S diffusion along the coincidence interface between Cu (111) and Ru (0001), matched at 13:12 surface cells, rotated by 16.1°, Ru strained by -2.7% and -2.7% | PBEsol (remark: the same calculation in r2SCAN missed its lab check; an idealized interface) | vacancy-mediated migration barrier of substitutional S on Cu sites along [-101], as an S–vacancy pair 1.20 eV | vacancy-mediated migration barrier of substitutional S on Cu sites along [1-21], as an S–vacancy pair 1.20 eV | migration activation energy E_m of interstitial(cy) S parallel to [-101] 1.22 eV | migration activation energy E_m of interstitial(cy) S parallel to [1-21] 1.22 eV